DFT results

DFT-PBEsol gives neutral Li_i in ordered Mg0.25Zn0.75O in Pm (supercell size: 32 atoms, reference: pure elements) an E_f of -0.01 eV.
DFT (LDA) predicts that C_N in TiN in P6_3/mmc (sublattice concentration 1/18) has a N(E) within ~0.4 eV of E_F of 0.358 states/eV per atom.
PBEsol+D3(BJ) predicts that a neutral Cu-on-Mg antisite in MgCu2O4 in C2/c (28-atom cell) has a total spin moment m_s of the cell of 0.999 μ_B and a largest single-site spin moment (m_max) of 0.470 μ_B.
DFT-PBEsol predicts that a neutral Zr vacancy in Zr3O in P6322 (24-atom cell, Zr-rich) has an E_f of 2.78 eV.
PBE+D3(BJ) gives a two-dimensional (2D) nanosheet of WMoS2Se2 in Cm (3L) a mean nearest-neighbor separation of 2.443 Å, a geometric thickness (center to center of the outermost atoms) of 15.90 Å and an average spacing between adjacent layers of 6.256 Å.
DFT-HSE06 predicts that Ga2Al2Sb3As in Pm (remark: doubtful: it includes the strain energy of another functional's geometry) has an excess enthalpy over a mechanical mixture of R3m GaAlSb2 and R3m GaAlAs2 of 17.51 meV/atom.
DFT-PBE gives Mo_Nb in PNbS4 in I-4 (sublattice concentration 1/8) (remark: doubtful: the moment doesn't fit the electron count, so bands are partly filled on this k-mesh) a total spin moment m_s of the cell of 1.144 μ_B and a largest single-site spin moment (m_max) of 0.569 μ_B.
PBE0@PBE gives Ge2N2O in Cmc2_1 a calculated lowest direct band-gap energy E_dir of 5.168 eV.
DFT-PBE predicts that neutral V_F in Cu2NF in P-4m2 (32 atoms per supercell) has a mean radial displacement of the defect's first coordination shell (positive outward) of -0.044 Å and a maximum host-atom displacement Δr_max of 0.207 Å.
DFT-PBEsol predicts that the (10-10) face of AuCuSb2 in P-3m1 (t_film = 14.8 Å) has a surface energy γ of 0.55 J/m².
DFT-r2SCAN predicts that Zn_Al (4-fold site) in AlVC2 in P3m1 (with 25% zinc and +2% equibiaxial strain parallel to (0001) in the ordered crystal's frame) has a N(E) within ~0.4 eV of E_F of 0.321 states/eV per atom.
DFT-r2SCAN predicts that the (1 0 1) face of Th2Ag in I4/mcm (t_film = 4.5 Å) has a work function φ of 3.23 eV.
DFT-r2SCAN predicts that PbSnSTe in R3m has a calculated lowest direct band-gap energy E_dir of 0.491 eV.
PET-MAD-S 1.6 (machine-learned potential) gives neutral V_Al (6-fold site) in Pt2Al3 in P-3m1 (supercell size: 30 atoms, chemical potential limit: Al-rich) an E_f of 2.38 eV.
BLYP predicts that the (0 1 0) face of SnSi2 in Imm2 (hydrogen-terminated film, 18.4 Å thick) has a calculated lowest direct band-gap energy E_dir of 0.698 eV.
DFT-r2SCAN predicts that As_S (site 2 of 2) in Cd3SSe2 in R3 (sublattice concentration 1/4) has an a-axis lattice constant of 7.409 Å, a lattice constant c of 21.18 Å, an avg. dopant–NN distance (4 neighbors) of 2.599 Å and a relative change in volume per atom of 0.863 %.